{"formula": "In₃GaSe₄", "sg": "P3m1", "case": "uniaxial strain ∥ [1-100]: +2%", "xc": "PBEsol+D3(BJ)", "remark": "doubtful: the gap is so narrow that the bands may be crossed or inverted", "calculated band gap [eV]": 0.13}
{"formula": "Mn₂NiZn", "sg": "P4/mmm", "case": "uniaxial strain ∥ [100]: +1%", "xc": "DFT-PBEsol", "density of states within about 0.2 eV of the Fermi level [states/eV per atom]": 0.726, "mean Fermi velocity [10⁵ m/s]": 3.264, "spin polarisation near the Fermi level [%]": -44.58, "largest spin moment on one atom [μB]": 3.332, "energy relative to the unstrained cell [meV/atom]": 0.104, "uniaxial stress, positive in tension [GPa]": 0.294}
{"formula": "γ-TiAl", "xc": "CHGNet 0.3.0 (machine-learned potential)", "volume [Å³/atom]": 16.3}
{"formula": "Mo₂TiN₃", "sg": "P2/m", "xc": "PET-OMAD-S (machine-learned potential)", "bulk modulus [GPa]": 295}
{"formula": "Ca₅Fe₁₇Ge₈", "sg": "Amm2", "xc": "DFT-PBE", "net moment [μB/atom]": 1.10}
{"formula": "ZrSnS4", "case": "sheet, +1.5% uniaxial strain in its plane, at right angles to a shortest lattice vector", "xc": "DFT-PBEsol", "lowest optical phonon at the zone centre (negative if imaginary) [cm⁻¹]": 26.40}
{"formula": "CsMgBi", "sg": "P4/nmm", "xc": "DFT-PBEsol", "bulk modulus [GPa]": 17}
{"formula": "Y₁₀Ge₃Si₃", "sg": "P-62m", "case": "uniaxial strain ∥ [0001]: -2.25%", "xc": "DFT-PBE", "volume [Å³/atom]": 24.5}
{"formula": "MoWO5", "sg": "Amm2", "xc": "PET-OMAD-S (machine-learned potential)", "lowest optical phonon at the zone centre (negative if imaginary) [cm⁻¹]": 87.84}
{"formula": "HgZnSe₂", "sg": "P3m1", "xc": "LAK", "calculated band gap [eV]": 0.60}
{"formula": "rock-salt KCl", "sg": "Fm-3m", "xc": "DFT-r2SCAN", "calculated smallest direct gap [eV]": 5.834, "experimental value": "band gap 8.5 eV (NaCl structure, approximate value)"}
{"formula": "W₂Sn₂STe₇", "case": "two-dimensional crystal", "xc": "DFT (LDA)", "remark": "doubtful", "work function [eV]": 4.94}
{"formula": "MnGeO₄", "sg": "Cmmm", "xc": "RPBE", "remark": "not the ground state", "net moment [μB/atom]": 0.50}
{"formula": "Sc₂AlGaO₆", "sg": "R3", "case": "+2.4% biaxial strain parallel to (0001)", "xc": "DFT-PBE", "volume [Å³/atom]": 10.8}
{"formula": "In₄Ga₂P₃Sb₃", "sg": "Cm", "case": "+1.6% biaxial strain parallel to (001)", "xc": "DFT-PBEsol", "energy relative to the unstrained cell [meV/atom]": 3.841, "mean in-plane stress, positive in tension [GPa]": 1.404}
{"formula": "AuNiSn2", "sg": "P3m1", "xc": "SevenNet-l3i5 (machine-learned potential)", "elastic constant C44 [GPa]": 25.16, "Poisson's ratio (Hill average)": 0.389, "longitudinal speed of sound in a polycrystal [km/s]": 3.438, "transverse speed of sound in a polycrystal [km/s]": 1.466, "elastic Debye temperature [K]": 180.8}